Calculated properties

crystal & space group & case & functional & remark & surface energy γ [J/m²] \\
\hline
Ba2AlSiP(010) surface & P21/m, no. 11 & 13.0 Å thick film & MACE-MPA-0 (machine-learned potential) & - & 0.6 \\
Co4PtNi & Pmm2 & (110) surface, 4.1 Å film & MACE-MPA-0 (machine-learned potential) & - & 1.9 \\
FeRh2Al3(110) surface & P4/mmm, no. 123 & 4.1 Å thick film & PBEsol & - & 2.2 \\
Sc3Ga2N5(010) surface & Immm, no. 71 & 6.7 Å thick film & HISS & doubtful: it includes the strain energy of another functional's geometry & 1.2 \\
Al2AsSb(11-20) surface & P3m1, no. 156 & 4.2 Å thick film & LDA & doubtful: it includes the strain energy of another functional's geometry & 0.6 \\
MgY2Sc(110) surface & P4/mmm, no. 123 & 7.4 Å thick film & LDA & doubtful: it includes the strain energy of another functional's geometry & 1.1 \\
V2MoCr(110) surface & Fm-3m, no. 225 & 10.5 Å thick film & LDA & doubtful: it includes the strain energy of another functional's geometry & 3.2 \\
V8W & I4/mmm & (101) surface, 5.7 Å film & r2SCAN+D3(BJ) & - & 3.5 \\
BaMgAg & P4/nmm & (100) surface, 7.0 Å film & r2SCAN & - & 0.6 \\
HfTiPd4Al2 & P-6m2 & (11-20) surface, 6.3 Å film & HISS & doubtful: it includes the strain energy of another functional's geometry & 1.9 \\
HfAgCuIn(110) surface & F-43m, no. 216 & 11.5 Å thick film & PBEsol & - & 1.4 \\
TiV2(110) surface & I4/mmm, no. 139 & 8.6 Å thick film & PBEsol & - & 2.4 \\
RhB(10-10) surface & P63/mmc, no. 194 & 11.6 Å thick film & r2SCAN+rVV10 & doubtful: it includes the strain energy of another functional's geometry & 2.9 \\
TaFeGe(10-10) surface & P-62m, no. 189 & 10.7 Å thick film & PBEsol & - & 2.8 \\
Ti2TaAl3(010) surface & Cmmm, no. 65 & 5.9 Å thick film & PET-OMAD-S (machine-learned potential) & - & 1.7 \\
Mo6Cr7(10-11) surface & R-3m, no. 166 & 8.2 Å thick film & HISS & doubtful: it includes the strain energy of another functional's geometry & 3.3 \\